First-principles data

## bixbyite In2O3 (Ia-3), Hf on In's site next to Zn on In's site, charge 0, on the In site with 6 O at 2.13 to 2.23 Å and the In site with 6 O at 2.18 Å, atom: Zn with 6 O at 2.11 to 2.34 Å, part of the defect
r²SCAN ΔSCF results
remark: such values missed their lab check, which had only other elements
ΔEB(Zn 2p) relative to Zn_In (q = -1): 0.51 eV
initial-state contribution to the Zn 2p core-level shift relative to substitutional Zn on the In site in charge state -1: 0.51 eV
final-state contribution to the Zn 2p core-level shift relative to Zn on the In site in charge state -1: 0.00 eV

## reaction Pt(CH3)3(Cp)* → Pt(cyclo[CCHCHCHCH])(CH3)3* + H* on Si-terminated PtSi(011) (axes b < a < c) precovered with 3.8 N(CH3)2 per nm², in-plane cell area 1.58 nm²
harmonic transition-state theory on RPBE//rev-vdW-DF2 results
remark: may be too fast, as any rise to the separated fragments isn't counted
base-10 logarithm of the reaction probability per incident gas molecule at 300 °C, if not blocked by the layer: -27.5

## amorphous In-Ga oxide (In:Ga = 1:1), Ga atom (bonded to 5 O; 4.00 Å from the defect) at an O vacancy (charge 0; the missing O was bonded to 1 In and 2 Ga; nearest metals In at 1.3 Å, Ga at 1.6 Å, In at 3.5 Å, Ga at 3.5 Å and Ga at 3.5 Å)
HSE06 on r²SCAN geometries results
remark: such values missed their lab check; a learned potential made the glass; includes a lasting rearrangement of the glass
⁷¹Ga C_Q: -15.5 MHz

## gas-phase reaction MoO(OH)Cl3 + H2O → MoO(OH)2Cl2 + HCl
r²SCAN-D4//ωB97X-D3(BJ) results
remark: the same calculation in ωB97M-V missed its lab check on transition metals' reaction enthalpies
298 K reaction enthalpy: -6.9 kJ mol⁻¹

## clean (010) face of orthorhombic NiSi (Pnma, shortest axis b), Cl atom (bonded to W, and to Ni of the surface; one of 2 alike) of intact adsorbed WCl5, θ = 0.89 nm⁻²
r²SCAN ΔSCF on r²SCAN+rVV10 geometries results
remark: not checked against measurements; the thin slab distorts; the surface is metastable, as it has a lower form; at best metastable, as a reacted form is lower
Cl 2p3/2 binding energy shift relative to Cl bonded to H in gas-phase HCl (work function of the adsorbate-free surface added): -4.50 eV
Cl 2p3/2 BE shift, initial-state part (adsorbate-free surface WF added, reference: Cl bonded to H in gas-phase HCl): -0.15 eV
electronic relaxation part of the work-function-corrected chlorine 2p3/2 XPS shift vs. Cl attached to H in HCl vapour (Φ of the adsorbate-free surface added): -4.35 eV

## the reaction Cu(acac)2* → Cu(CH3C(O)CHC(CH2)O)(acac)* + H* on Al-terminated θ-CuAl2(001) precovered with 2.7 CH3CH(CH2)CH3 per nm², 1.83 nm² cell, acac: acetylacetonate
r²SCAN+rVV10//rev-vdW-DF2 results
remark: the same calculation in rev-vdW-DF2 missed its lab check on clean surfaces' barriers; the surface itself rearranges; the layer rearranges into a higher form than its reference, and a lower one may exist; the search may have missed a lower arrangement of the layer
transition-state energy referenced to the vapor-phase reactant: -3.72 eV

## ZnO (P63mc), wurtzite phase, tensile loading along [2-1-10] at a fixed pressure of −2 GPa, remaining stresses relaxed, stress and strain measured from the hydrostatically loaded crystal
r2SCAN results
volumetric strain at a tensile strain of 15%: 0.8 %
volumetric strain at a tensile strain of 17.5%: -0.2 %
volumetric strain at a tensile strain of 18.2%: -0.6 %
volumetric strain at a tensile strain of 20%: -2.5 %

## Si0.5Ge0.5(100) with 13.1 O atoms per nm² adsorbed onto its 2×1 phase of doubly H-occupied dimers (one H on each atom), removal of one surface atom as GeH(g), surface area of 1.23 nm² per cell
rev-vdW-DF2//r²SCAN+rVV10 results
remark: not checked against measurements; a rebuilt layer, which a real surface needn't reach; an upper bound; one random arrangement of the alloy
removal energy at the easiest site found, with any ligands taken from the surface: 2.93 eV

## reactant complex of the gas-phase reaction Ru(C2H5)Cp(CO)2 + Si(O)(OSiH3)2 → Ru(OSi(OSiH3)2(CH2CH3))Cp(CO)2, singlet; second reactant: a molecular model of a silanone, which is an Si=O; surface modeled: silica
ωB97X-D3(BJ) results
ΔS(298 K, 1 bar) relative to separated reactants: -181.2 J/(mol K)
d(O–Si) of the additional bond between the reactants: 2.03 Å
O-Si Mayer bond order (extra bond between the reactants): 0.41
Hirshfeld partial charge summed over the first reactant's atoms: 0.27 e

## surface-fluorinated monoclinic HfO2(001) bearing 7.6 bridging fluorine atoms per square nanometer, surface Hf atom (bonded to 4 O and 2 F, and to O of the adsorbate; 1.1 Å below the adsorbate-free surface's top heavy atom) beside adsorbed atomic O, θ = 0.95 nm⁻²
HSE06 ΔSCF on r²SCAN+rVV10 geometries results
remark: its lab check passed, but had no case like this; one of several forms of this termination; the surface is metastable, as it has a lower form; its calibration, in a metal, may not carry over; less sure for a transition metal in a compound
Hf 4f7/2 core-level binding energy (CLBE, from the surface's pre-adsorption vacuum level, aligned to one measured peak): 23.12 eV

## Pt(111) with adsorbed OC(O)CHCO
r²SCAN+rVV10//rev-vdW-DF2 results
remark: the same calculation in rev-vdW-DF2 missed its lab check
ΔEf (vs. H2O(g), CH4(g), H2(g)): 5.44 eV

## amorphous In-Ga-Zn-O (In:Ga:Zn = 2:3:1), O atom (bonded to 1 In and 2 Ga; 2.82 Å from the defect) at interstitial H (charge -1; as H on metal; nearest metals Ga at 1.6 Å, In at 1.9 Å, Ga at 2.9 Å, In at 3.3 Å and Ga at 3.4 Å)
r2SCAN results
remark: such values missed their lab check; a learned potential made the glass; usually not the lowest form at this charge; includes a lasting rearrangement of the glass
¹⁷O NMR quadrupolar coupling parameter C_Q: 4.50 MHz
EFG asymmetry parameter η: 0.78

## amorphous In-Zn oxide (In:Zn = 1:3), O atom (neighbours Zn at 1.95 Å (which has 4 O), Zn at 2.12 Å (4 O), In at 2.19 Å (5 O), In at 2.35 Å (6 O); 2.2 Å from the defect) at an O vacancy (charge +2; the missing O was bonded to 1 In and 4 Zn; nearest metals Zn at 2.0 Å, Zn at 2.1 Å, Zn at 2.3 Å, In at 2.4 Å and Zn at 3.0 Å)
r2SCAN results
remark: such values missed their lab check; a learned potential made the glass; includes a lasting rearrangement of the glass
¹⁷O NMR quadrupolar coupling parameter C_Q: 2.67 MHz
EFG asymmetry parameter η: 0.59

## the second transition state in the aqueous cleavage of the Si-H bond of SiH3-H by HF2⁻ with NH4⁺, 3 further explicit waters, etchant at 1 mol/L, its parts already together, associative path; at this point: Si-H breaks and H transfer
ωB97M-V/SMD//B3LYP-D4 results
Wiberg bond order (WBO) of the silicon–hydrogen bond to the leaving group: 0.38
IAO charge on the central Si atom: 0.89 e
leaving H atom charge (IAO): -0.25 e

## α-cristobalite SiO2(101) with 4.9 single silanols per nm², band of the Hf-O stretch of OH bonded to Hf (one mode per cell) at the reacting site before the step Hf-O-H* + Ti(OMe)4 → Hf-O-Ti(OMe)3* + MeOH (earlier: HfCl4 binds at O-H and loses Cl as HCl, then H2O replaces the grafted group's Cl with OH, releasing HCl (three times)), 1.6 nm² cell
PBEsol results
average length of the bonds undergoing the stretching vibration: 1.915 Å

## amorphous In-Ga-Zn-O (In:Ga:Zn = 3:2:1), O atom (bonded to 2 In and 1 Ga at 1.89 to 2.15 Å), no defects, quench #6
LAK on r²SCAN geometries results
remark: such values missed their lab check; a learned potential made the glass
¹⁷O NMR quadrupolar coupling parameter C_Q: 5.06 MHz

## reaction cyclo[C(CH3)(Si)CHCHCHCH]* → (MeCp)* + Si* on Si-terminated HfSi(210) (axes b < c < a)
rev-vdW-DF2 results
remark: not checked against measurements
surface reaction energy ΔE, each adsorbate in its own cell: -0.95 eV

## gas-phase abstraction SiH(N(CH3)2)3 + CH3 → Si(N(CH3)2)3 + CH4
PBE0-D3(BJ)//ωB97X-D3(BJ) results
remark: the same calculation in ωB97M-V missed its lab check on activation energies
ΔH‡(298 K) relative to separated reactants on the doublet surface: 19.1 kJ mol⁻¹

## Ru(0001) with 1.0 Cl per nm² on its terrace, etch step *RuO2 + *Cl → RuO2Cl(g) (the Ru is an adatom, and takes Cl from the terrace), 1.01 nm² cell
rev-vdW-DF2//r²SCAN+rVV10 results
remark: not checked against measurements; a structure isn't fully relaxed; its electronic state is in doubt
activation energy Ea: 1.10 eV

## Mn_5 on fully CH3-terminated Si(111) (one CH3 on each top Si atom)
r²SCAN+rVV10 results
remark: this method missed its lab check; reactions weren't searched for, so a lower one may exist
energy difference E(surface bonds broken) − E(lowest intact form): -4.05 eV

## initially unpassivated rhodium (111) surface with chlorine adsorbed to an areal density of 16.1 atoms/nm², surface area of 0.75 nm² per cell
r²SCAN+rVV10 results
remark: a rebuilt layer, which a real surface needn't reach; r2SCAN+rVV10's magnetism here may be an artefact
mean QTAIM (Bader) atomic charge in the starting surface, surface Rh subsequently bonded to 1 added Cl: -0.04 e
q_Rh from Bader analysis, averaged over surface Rh with 1 bonded added Cl, after modification: 0.17 e
pre-modification average Rh–Rh back-bond distance (bonds that remain unbroken) at surface Rh sites that bind 1 added Cl: 2.668 Å
⟨d(Rh–Rh)⟩ of the intact back bonds after modification for surface Rh bonded to 1 of the added Cl atoms: 2.670 Å

## HfC (Fm-3m), vacancy-mediated In diffusion, substituting for C, as a complex with a vacant C site
r2SCAN results
remark: not checked against measurements; activation energies built on it missed their lab check
migration barrier in all three dimensions: 3.72 eV
highest saddle-point energy for solute jumps, relative to the most stable solute–vacancy pair: 2.21 eV

## amorphous In-Ga-Zn-O (In:Ga:Zn = 5:1:6), O atom (of a hydroxyl; neighbours Ga at 1.96 Å (which has 5 O), In at 2.18 Å (6 O), Zn at 2.33 Å (5 O); H at 0.974 Å; 0.97 Å from the defect) at interstitial H (charge -1; as a hydroxyl; nearest metals Zn at 2.4 Å, Zn at 2.4 Å, Zn at 2.4 Å, Ga at 2.6 Å and In at 2.7 Å)
r2SCAN results
remark: not checked against measurements; a learned potential made the glass; it may ionize in a larger cell; metals trap two of the electrons, and in HSE06 such forms are almost never as stable as charge +1; includes a lasting rearrangement of the glass; without the cell's charged background, about 0.2 eV higher per unit of positive charge; with the core hole its sign may differ
initial-state oxygen 1s core-electron binding energy minus its mean value in the film without defects: 1.01 eV
initial-state chemical shift of the O 1s XPS binding energy from the same atom's defect-free value: 1.14 eV

## bilayer of a-SiO2 on top of a-InGaZnO4, Ga atom (bonded to 4 O at 1.81 to 2.00 Å; 2.6 Å from the defect's centre; 4.6 Å into the amorphous InGaZnO4 from the interface) at a Ga vacancy with added 2 H (charge +1; 2.1 Å into the amorphous InGaZnO4 from the interface) in a stack
HSE06 ΔSCF results
remark: atoms' shifts narrowly missed their lab check; one small model of the interface; includes a wider rearrangement of the stack; an unsure alignment; atoms move off their sites
ΔEB(Ga 2p) referenced to the average line position inside the a-InGaZnO4 layer without the defect: 1.01 eV

## wurtzite GaN (P63mc), In on Ga's site next to Mg on Ga's site, charge 0, spin 1/2, about C1 symmetry, nucleus: N with 2 Ga at 1.89 Å, 1 Mg at 2.03 Å and 1 In at 2.07 Å, 3.24 Å from the atom with the most spin
r²SCAN on HSE06 geometries results
remark: may not be the lowest state of this charge; the cell is far too small for this state; sensitive to the k-mesh; in a test radical the isotropic part was over 25% off the all-electron value
¹⁴N isotropic hyperfine coupling constant: 1.70 MHz
¹⁴N anisotropic hyperfine constant b (A∥ = a + 2b): 1.66 MHz

## substitutional Pd on the Ta site in amorphous Ta75Si25, averaged over sites
PBEsol on r²SCAN geometries results
remark: not checked against measurements; a learned potential made the glass
E_sub with μ_Pd and μ_Ta set to the bulk elements: -0.51 eV

## decomposition of Co(CO)4* to Co(CO)3* + CO* on the (110) face of CoAl terminated by both aluminum and cobalt and carrying 14.3 Al adatoms per square nanometer, in-plane cell area 0.91 nm²
r²SCAN+rVV10//rev-vdW-DF2 results
remark: the same calculation in rev-vdW-DF2 missed its lab check on clean surfaces' barriers; the surface itself rearranges; no saddle was found on the path; the slab's lower magnetic state isn't used
ΔE_max of the proposed path vs. adsorbed reactant: 0.54 eV
energy of the highest point on the proposed path relative to the gas-phase reactant: -1.91 eV

## adsorbate-free Mo (110) facet, O atom (bonded to C and Si) of intact adsorbed (3-aminopropyl)triethoxysilane, θ = 0.65 nm⁻²
r²SCAN on r²SCAN+rVV10 geometries results
remark: the hole is probably overscreened in this small cell; a charge-transfer final state, so the main line may lie higher
final-state Bader charge of O, including the core-hole charge: -0.80 e
core-hole-induced increase in the adsorbate's Bader electron count (overestimates CT): 0.52

## perovskite CaTiO3 with 1 Sr for Ca and 1 Zr for Ti in 8 formula units, one quasi-random cell, stress-free, space group P1
r²SCAN+rVV10 results
remark: not checked against measurements
mean Zr–X distance (X = bonded atom): 2.065 Å
minimum bond length around Zr: 2.061 Å
ECoN(Zr): 6
Δr_max(Zr) from the ideal site: 0.02 Å
Δr_max(O) from the ideal site: 0.57 Å

## SnF4 surface with (001) orientation, reaction Sn(OH)2* + 2 F* → Sn vacancy + SnF2(OH)2(g) at a top Sn atom (originally bonded to 6 F), surface area of 1.65 nm² per cell
rev-vdW-DF2//r²SCAN+rVV10 results
remark: not checked against measurements
desorption energy (E_des) of the etch product: 3.87 eV

## amorphous In-Zn oxide (In:Zn = 2:1), In atom (bonded to 5 O at 2.07 to 2.18 Å), defect-free, quenched sample 3
r²SCAN with semicore states results
remark: such values missed their lab check, which had only other elements; a learned potential made the glass; the sign means little, as η is near 1
¹¹⁵In NMR quadrupolar coupling parameter C_Q: 261 MHz

## RuO2 (P42/mnm), V_Ru–B complex, B in 3-fold O coordination
PBEsol on rescaled r²SCAN geometries results
remark: not checked against measurements; run without spin, though r2SCAN would give the crystal moments
binding energy of interstitial boron to the vacancy excluding ZPE (positive for attraction): 2.73 eV
Eb(B–vacancy) for interstitial B (positive = bound, incl. r²SCAN ZPE): 2.73 eV